Relaxed structures from a DFT study of a CuInP2S6-type monolayer of AgBiP2S6

They can include metastable forms, forms that only their symmetry keeps from distorting, and reference structures, such as a clean host or a free molecule. Many lattices were held, and may come from another functional.

A free-standing sheet (1 Ag, 1 Bi, 2 P and 6 S atoms), relaxed in r2SCAN+rVV10 with the lattice free:
10
Lattice="5.5146 -3.1839 0 5.5146 3.1839 0 0 0 18" pbc="T T F"
S 5.411 -1.246 7.282
S 1.73 -0.879 7.282
S 3.888 2.126 7.282
P 0 0 7.864
Bi 7.353 0 8.942
Ag 3.676 0 9.128
P 0 0 10.116
S 7.191 -2.212 10.719
S 9.349 0.966 10.719
S 5.518 1.246 10.719

A free-standing sheet (1 Ag, 1 Bi, 2 P and 6 S atoms), relaxed in r2SCAN+rVV10:
10
Lattice="5.5146 -3.1839 0 5.5146 3.1839 0 0 0 18" pbc="T T F"
S 5.464 -1.246 7.281
S 1.704 -0.925 7.281
S 3.862 2.171 7.281
P 0 0 7.873
Ag 3.676 0 9
Bi 7.353 0 9
P 0 0 10.127
S 3.862 -2.171 10.719
S 1.704 0.925 10.719
S 5.464 1.246 10.719

A free-standing sheet (1 Ag, 1 Bi, 2 P and 6 S atoms), relaxed in r2SCAN+rVV10:
10
Lattice="5.5146 -3.1839 0 5.5146 3.1839 0 0 0 18" pbc="T T F"
S 5.414 -1.246 7.285
S 1.731 -0.881 7.286
S 3.889 2.127 7.284
P 0.001 0 7.868
Bi 7.353 -0.001 8.947
Ag 3.671 0.002 9.127
P 0 0 10.12
S 7.191 -2.214 10.724
S 9.351 0.967 10.722
S 5.516 1.245 10.72

A free-standing sheet (1 Ag, 1 Bi, 2 P and 6 S atoms), relaxed in r2SCAN+rVV10 with the lattice free:
10
Lattice="5.5153 -3.1843 0 5.5153 3.1843 0 0 0 18" pbc="T T F"
S 5.465 -1.246 7.281
S 1.704 -0.925 7.281
S 3.862 2.171 7.281
P 0 0 7.873
Ag 3.677 0 9
Bi 7.354 0 9
P 0 0 10.127
S 3.862 -2.171 10.719
S 1.704 0.925 10.719
S 5.465 1.246 10.719

A free-standing sheet (1 Ag, 1 Bi, 2 P and 6 S atoms), relaxed in r2SCAN:
10
Lattice="5.55 -3.2043 0 5.55 3.2043 0 0 0 18" pbc="T T F"
S 5.493 -1.264 7.288
S 1.706 -0.922 7.287
S 3.895 2.185 7.29
P 5.549 3.204 7.875
Ag 3.706 -0.001 9.035
Bi 7.399 0.001 8.989
P 0 0 10.125
S 3.886 -2.206 10.716
S 1.697 0.942 10.713
S 5.519 1.265 10.718

A free-standing sheet (1 Ag, 1 Bi, 2 P and 6 S atoms), relaxed in r2SCAN with the lattice free:
10
Lattice="5.55 -3.2043 0 5.55 3.2043 0 0 0 18" pbc="T T F"
S 5.507 -1.264 7.286
S 1.702 -0.933 7.286
S 3.891 2.197 7.286
P 0 0 7.875
Ag 3.7 0 9
Bi 7.4 0 9
P 0 0 10.125
S 3.891 -2.197 10.714
S 1.702 0.933 10.714
S 5.507 1.264 10.714

A free-standing sheet (1 Ag, 1 Bi, 2 P and 6 S atoms), relaxed in PBEsol with the lattice free:
10
Lattice="5.4669 -3.1563 0 5.4669 3.1563 0 0 0 18" pbc="T T F"
S 5.21 -1.214 7.414
S 1.81 -0.748 7.414
S 3.914 1.963 7.414
P 0 0 7.946
Bi 7.289 0 8.905
Ag 3.645 0 9.599
P 0 0 10.192
S 7.087 -2.08 10.812
S 9.192 0.865 10.812
S 5.589 1.215 10.812

A free-standing sheet (1 Ag, 1 Bi, 2 P and 6 S atoms), relaxed in PBEsol:
10
Lattice="5.4669 -3.1563 0 5.4669 3.1563 0 0 0 18" pbc="T T F"
S 5.204 -1.213 7.306
S 1.81 -0.744 7.301
S 3.914 1.961 7.303
P 5.466 -3.156 7.834
Bi 7.289 0.001 8.788
Ag 3.647 -0.003 9.509
P 0.001 0 10.08
S 7.086 -2.076 10.699
S 9.19 0.859 10.703
S 5.595 1.215 10.701

A free-standing sheet (1 Ag, 1 Bi, 2 P and 6 S atoms), relaxed in PBEsol with the lattice free:
10
Lattice="5.4817 -3.1649 0 5.4817 3.1649 0 0 0 18" pbc="T T F"
S 5.406 -1.218 7.292
S 1.724 -0.908 7.292
S 3.833 2.126 7.292
P 0 0 7.875
Ag 3.654 0 9
Bi 7.309 0 9
P 0 0 10.125
S 3.833 -2.126 10.708
S 1.724 0.908 10.708
S 5.406 1.218 10.708

A free-standing sheet (1 Ag, 1 Bi, 2 P and 6 S atoms), relaxed in PBEsol:
10
Lattice="5.4669 -3.1563 0 5.4669 3.1563 0 0 0 18" pbc="T T F"
S 5.391 -1.211 7.287
S 1.723 -0.906 7.287
S 3.821 2.119 7.286
P 0 0 7.874
Ag 3.644 0 9
Bi 7.29 0 9
P 0 0 10.126
S 3.821 -2.119 10.714
S 1.723 0.906 10.713
S 5.391 1.211 10.713

A free-standing sheet (1 Ag, 1 Bi, 2 P and 6 S atoms), relaxed in PBEsol while held at one point of the path of reversal:
10
Lattice="5.4669 -3.1563 0 5.4669 3.1563 0 0 0 18" pbc="T T F"
S 5.389 -1.212 7.288
S 1.72 -0.906 7.288
S 3.818 2.117 7.291
P 5.465 3.156 7.876
Ag 3.656 -0.002 9.002
Bi 7.288 0.001 9.002
P 5.466 -3.156 10.128
S 3.819 -2.118 10.715
S 1.723 0.906 10.713
S 5.391 1.213 10.719

A free-standing sheet (2 Ag, 2 Bi, 4 P and 12 S atoms), relaxed in PBEsol:
20
Lattice="5.4669 -3.1563 0 10.9338 6.3126 0 0 0 18" pbc="T T F"
S 5.385 -1.211 7.286
S 1.724 -0.903 7.283
S 10.849 1.946 7.29
S 3.823 2.113 7.289
S 7.191 2.256 7.287
S 9.289 5.269 7.285
P -0.001 -0.001 7.87
P 10.933 0.001 7.874
Ag 3.649 -0.003 9.008
Bi 7.289 0.001 8.994
Ag 9.107 3.158 9.017
Bi 12.757 3.158 8.993
P 0.001 -0.001 10.122
P 5.467 3.156 10.126
S 3.821 -2.122 10.713
S 1.723 0.908 10.708
S 9.284 1.032 10.715
S 5.398 1.212 10.715
S 7.186 4.07 10.714
S 10.863 4.367 10.711

A free-standing sheet (2 Ag, 2 Bi, 4 P and 12 S atoms), relaxed in PBEsol:
20
Lattice="5.4669 -3.1563 0 10.9338 6.3126 0 0 0 18" pbc="T T F"
S 5.21 -1.214 7.301
S 1.81 -0.748 7.301
S 10.677 1.942 7.301
S 3.914 1.963 7.301
S 7.277 2.408 7.301
S 9.381 5.119 7.301
P 0 0 7.833
P 5.467 3.156 7.833
Bi 7.289 0 8.792
Bi 12.756 3.156 8.792
Ag 3.645 0 9.486
Ag 9.111 3.156 9.486
P 0 0 10.079
P 5.467 3.156 10.079
S 7.087 -2.08 10.699
S 9.192 0.865 10.699
S 12.554 1.076 10.699
S 5.589 1.215 10.699
S 14.658 4.022 10.699
S 11.056 4.371 10.699

A free-standing sheet (1 Ag, 1 Bi, 2 P and 6 S atoms), relaxed in LDA with the lattice free:
10
Lattice="5.4018 -3.1187 0 5.4018 3.1187 0 0 0 18" pbc="T T F"
S 5.075 -1.188 7.429
S 1.835 -0.682 7.429
S 3.894 1.87 7.429
P 0 0 7.935
Bi 7.202 0 8.838
Ag 3.601 0 9.72
P 0 0 10.171
S 6.994 -2.01 10.79
S 9.047 0.824 10.79
S 5.566 1.186 10.79

A free-standing sheet (1 Ag, 1 Bi, 2 P and 6 S atoms), relaxed in LDA:
10
Lattice="5.4018 -3.1187 0 5.4018 3.1187 0 0 0 18" pbc="T T F"
S 5.072 -1.187 7.324
S 1.835 -0.679 7.321
S 3.894 1.87 7.321
P 5.401 -3.118 7.827
Bi 7.203 0 8.727
Ag 3.602 -0.002 9.63
P 0 0 10.064
S 6.993 -2.008 10.682
S 9.046 0.82 10.684
S 5.57 1.186 10.683

A free-standing sheet (1 Ag, 1 Bi, 2 P and 6 S atoms), relaxed in LDA with the lattice free:
10
Lattice="5.4236 -3.1313 0 5.4236 3.1313 0 0 0 18" pbc="T T F"
S 5.329 -1.192 7.302
S 1.727 -0.888 7.302
S 3.791 2.079 7.302
P 0 0 7.878
Ag 3.616 0 9
Bi 7.231 0 9
P 0 0 10.122
S 3.791 -2.079 10.698
S 1.727 0.888 10.698
S 5.329 1.192 10.698

A free-standing sheet (1 Ag, 1 Bi, 2 P and 6 S atoms), relaxed in LDA:
10
Lattice="5.4018 -3.1187 0 5.4018 3.1187 0 0 0 18" pbc="T T F"
S 5.306 -1.182 7.295
S 1.725 -0.885 7.294
S 3.772 2.068 7.293
P 0 0 7.876
Ag 3.6 0 9
Bi 7.203 0 9
P 0 0 10.124
S 3.772 -2.068 10.707
S 1.725 0.885 10.706
S 5.306 1.182 10.705

A free-standing sheet (1 Ag, 1 Bi, 2 P and 6 S atoms), relaxed in LDA while held at one point of the path of reversal:
10
Lattice="5.4018 -3.1187 0 5.4018 3.1187 0 0 0 18" pbc="T T F"
S 5.304 -1.182 7.296
S 1.723 -0.885 7.295
S 3.77 2.067 7.298
P 5.4 3.118 7.878
Ag 3.611 -0.001 9.002
Bi 7.201 0.001 9.003
P 0 0 10.127
S 3.771 -2.068 10.708
S 1.726 0.885 10.705
S 5.307 1.183 10.711

A free-standing sheet (2 Ag, 2 Bi, 4 P and 12 S atoms), relaxed in LDA:
20
Lattice="5.4018 -3.1187 0 10.8036 6.2374 0 0 0 18" pbc="T T F"
S 5.762 -1.342 6.873
S 9.247 5.18 7.045
S 12.586 5.03 7.06
S 3.775 2.119 7.513
S 10.481 2.004 7.574
P 10.929 6.126 7.579
S 7.203 2.504 7.735
Ag 3.889 -0.263 8.155
P 10.756 0.1 8.184
Bi 12.672 2.991 8.884
Bi 7.059 -0.004 9.113
P 0.11 0.009 9.815
Ag 8.633 3.234 9.851
S 3.966 -1.869 10.265
P 10.645 0.053 10.42
S 1.895 0.726 10.426
S 10.753 4.329 10.486
S 8.866 0.937 10.941
S 5.266 1.241 10.954
S 12.161 1.201 11.126

A free-standing sheet (2 Ag, 2 Bi, 4 P and 12 S atoms), relaxed in LDA:
20
Lattice="5.4018 -3.1187 0 10.8036 6.2374 0 0 0 18" pbc="T T F"
S 5.075 -1.188 7.32
S 1.835 -0.682 7.32
S 3.894 1.87 7.32
S 10.477 1.93 7.32
S 7.237 2.437 7.32
S 9.295 4.989 7.32
P 0 0 7.825
P 5.402 3.119 7.825
Bi 7.202 0 8.729
Bi 12.604 3.119 8.729
Ag 3.601 0 9.61
Ag 9.003 3.119 9.61
P 0 0 10.062
P 5.402 3.119 10.062
S 6.994 -2.01 10.68
S 9.047 0.824 10.68
S 12.396 1.109 10.68
S 5.566 1.186 10.68
S 14.449 3.943 10.68
S 10.968 4.304 10.68
